Computed values

Formula	Space group	System	Theory	Remark	Result
InGaSe2Te	No. 160	-	LDA	-	electronic density of states near the Fermi level (within about 0.2 eV) 0.295 states/eV per atom
SnBiSbTe4	-	nanosheet, +2% in-plane uniaxial strain perpendicular to the shortest lattice vector	HSE06@PBE	-	valence band maximum below the vacuum level 5.28 eV
Li2TaSbO6	No. 146	(0001) plane strained biaxially by -0.5%	LDA	-	calculated VBM–CBM gap 3.24 eV
TiV2Co9	No. 160	-	PBE	-	maximum local spin moment 0.000 μ_B
FeRu	No. 227	-	PET-OMat-S (machine-learned potential)	not the ground state	bulk modulus 141 GPa
Hf2ZrO6	No. 71	-	PBE	-	lattice parameter a 3.598 Å; b-axis length 5.088 Å; c 10.79 Å; mass density 9.149 g/cm^3; mean nearest-neighbor separation 2.197 Å
ZrWN2	No. 187	+1% strain applied along the [0001] axis	PBEsol	-	electronic density of states near the Fermi level (within about 0.2 eV) 0.195 states/eV per atom; average Fermi velocity 2.937 10⁵ m/s; strain energy 1.335 meV/atom; tension-positive uniaxial stress 4.037 GPa
W2MoN3	No. 156	(0001) plane strained biaxially by -1%	r2SCAN+rVV10	-	electronic density of states near the Fermi level (within about 0.4 eV) 0.650 states/eV per atom
AlB2N3	No. 156	-	r²SCAN	doubtful: the average over energy may be far from the value at the Fermi level itself, and can even change the other way	electronic density of states near the Fermi level (within about 0.4 eV) 0.186 states/eV per atom
ordered Sn0.125Ge0.875	No. 25	(001) plane strained biaxially by -1.6%	PET-OMat-S (machine-learned potential)	-	strain energy 5.168 meV/atom; mean in-plane stress (negative in compression) -2.018 GPa
dolomite CaMgC2O6	R-3	-	HSE06@PBE	-	calculated VBM–CBM gap 7.26 eV
Au3Ag2In2Sn2	Imm2	-1.5% biaxial strain in the (100) plane	TPSS	-	electronic density of states near the Fermi level (within about 0.2 eV) 0.357 states/eV per atom